## Pd₆Ca₂Si in R3̄m, Sn-on-Si substitution, site fraction 1/4
HSE12 results
mean density of states in a window of roughly ±0.4 eV centred on EF: 0.180 states/eV per atom

## LaMnSiN in P4/nmm
PBEsol results
mean density of states in a window of roughly ±0.4 eV centred on EF: 0.464 states/eV per atom
spin polarisation near the Fermi level: 24.59 %
maximum spin magnetic moment on a single atom: 1.508 Bohr magnetons

## AlPd₂Zr₂Sb (110) surface in I4̄2d, thickness t = 4.4 Å
PBEsol results
E_surf: 1.75 J m-2

## ordered Ge₀.₅Si₀.₅O₂ in Pc, neutral Si-on-Ge antisite defect, 24-atom simulation cell, with respect to the elemental phases
LDA results
remark: doubtful: it includes the strain energy of another functional's geometry
formation energy E_f: -3.58 eV

## K2PtSb2 in Cmcm, (100) surface, 10.3 Å film
HISS results
remark: doubtful: the cells may differ in a second way, such as a distortion that only some of them made, so their differences needn't come from the stated change
calculated smallest valence-to-conduction band gap at the same k-point: 0.318 eV

## In2S3, Cl substituting for S (site 3 of 3) in a sheet, 1 in 12
HSE06 results
remark: doubtful
cell spin magnetic moment: 0.000 Bohr magnetons
maximum spin magnetic moment on a single atom: 0.000 Bohr magnetons

## CrZnPO₅ in P1̄
HSE06 results
calculated widest DOS gap near the Fermi level EF: 4.181 eV
calculated occupied-unoccupied gap: 4.181 eV
maximum spin magnetic moment on a single atom: 2.524 Bohr magnetons

## Pt10NiPd in Cm
PBEsol+SOC results
remark: doubtful
net magnetic moment μ: 0.14 μB per atom